Computed values

formula & symmetry & functional & result \\
\hline
Hf2ZrFe4Si4 & Immm & r²SCAN + spin-orbit coupling & Fe orbital moment for magnetization along the b axis 0.077 Bohr magnetons \\
Rb3Mn2I2Br5 & I4/mmm & r²SCAN + spin-orbit coupling & μ_orb of Mn (spins ∥ c) 0.012 Bohr magnetons; μ_orb of I (spins ∥ c) 0.002 Bohr magnetons; orbital magnetic moment of manganese with spins along [1 −1 0] 0.018 Bohr magnetons; orbital magnetic moment of iodine with spins along [1 −1 0] 0.002 Bohr magnetons \\
Co6Ni5Rh & Cmmm & r²SCAN + spin-orbit coupling & μ_orb of Rh (spins ∥ c) 0.054 Bohr magnetons; orbital moment per Rh atom (M ∥ a) 0.054 Bohr magnetons \\
Ti2CoIr2AuAl2 & P-4m2 & r²SCAN + spin-orbit coupling & μ_orb of Ti (spins ∥ c) 0.015 Bohr magnetons; μ_orb of Co (spins ∥ c) 0.026 Bohr magnetons; orbital moment per Ti atom (M ∥ a) 0.017 Bohr magnetons; orbital moment per Co atom (M ∥ a) 0.031 Bohr magnetons \\
tetragonal CuMnS2 & P-4m2, No. 115 & r²SCAN + spin-orbit coupling & μ_orb of Mn (spins ∥ c) 0.001 Bohr magnetons; μ_orb of S (spins ∥ c) -0.003 Bohr magnetons; orbital moment per Mn atom (M ∥ a) 0.002 Bohr magnetons; orbital moment per S atom (M ∥ a) -0.002 Bohr magnetons \\
orthorhombic CoPt5Rh2 & Fmmm, No. 69 & r²SCAN + spin-orbit coupling & Co orbital moment for magnetization along the b axis 0.065 Bohr magnetons; Rh orbital moment for magnetization along the b axis 0.064 Bohr magnetons; μ_orb of Co (spins ∥ c) 0.077 Bohr magnetons; μ_orb of Rh (spins ∥ c) 0.043 Bohr magnetons \\
tetragonal Fe2RaSe4 & I4/m, No. 87 & r²SCAN + spin-orbit coupling & orbital moment per Fe atom (M ∥ a) 0.071 Bohr magnetons \\
B20 FeGe & - & r²SCAN + spin-orbit coupling & μ_orb of Ge (spins ∥ c) 0.000 Bohr magnetons; Fe orbital moment for magnetization along the b axis 0.059 Bohr magnetons; Ge orbital moment for magnetization along the b axis -0.002 Bohr magnetons \\
rhombohedral Cl6RbRu & R-3m, No. 166 & r²SCAN + spin-orbit coupling & orbital moment per Ru atom (M ∥ a) 0.016 Bohr magnetons; orbital moment per Cl atom (M ∥ a) 0.006 Bohr magnetons \\
orthorhombic Fe14IrMn & Cmmm, No. 65 & r²SCAN + spin-orbit coupling & μ_orb of Mn (spins ∥ c) 0.012 Bohr magnetons; μ_orb of Ir (spins ∥ c) 0.045 Bohr magnetons; orbital moment per Mn atom (M ∥ a) -0.003 Bohr magnetons; orbital moment per Ir atom (M ∥ a) 0.059 Bohr magnetons \\
orthorhombic GeMnTa & Pnma, No. 62 & r²SCAN + spin-orbit coupling & μ_orb of Ta (spins ∥ c) -0.027 Bohr magnetons; μ_orb of Mn (spins ∥ c) 0.064 Bohr magnetons; μ_orb of Ge (spins ∥ c) -0.001 Bohr magnetons; Ta orbital moment for magnetization along the b axis -0.035 Bohr magnetons; Mn orbital moment for magnetization along the b axis 0.076 Bohr magnetons; Ge orbital moment for magnetization along the b axis -0.002 Bohr magnetons \\
tetragonal As2La2O2TiZn & P-4m2, No. 115 & r²SCAN + spin-orbit coupling & μ_orb of Ti (spins ∥ c) -0.028 Bohr magnetons \\
tetragonal AlMn2V & P4/mmm, No. 123 & r²SCAN + spin-orbit coupling & μ_orb of Mn (spins ∥ c) 0.010 Bohr magnetons; orbital moment per Mn atom (M ∥ a) 0.011 Bohr magnetons \\
tetragonal CoCr3Ir4 & I4/mmm, No. 139 & r²SCAN + spin-orbit coupling & μ_orb of Ir (spins ∥ c) 0.040 Bohr magnetons; orbital moment per Ir atom (M ∥ a) 0.034 Bohr magnetons \\
tetragonal FePd2V & P4/mmm, No. 123 & r²SCAN + spin-orbit coupling & μ_orb of Fe (spins ∥ c) 0.056 Bohr magnetons; orbital moment per Fe atom (M ∥ a) 0.053 Bohr magnetons; orbital moment per Pd atom (M ∥ a) 0.017 Bohr magnetons \\
orthorhombic FeIr2Rh2 & Immm, No. 71 & r²SCAN + spin-orbit coupling & orbital magnetic moment of iron with spins along [0.86 0 1] 0.118 Bohr magnetons; orbital magnetic moment of rhodium with spins along [0.86 0 1] -0.004 Bohr magnetons; orbital magnetic moment of iridium with spins along [0.86 0 1] 0.006 Bohr magnetons; Rh orbital moment for magnetization along the b axis 0.006 Bohr magnetons \\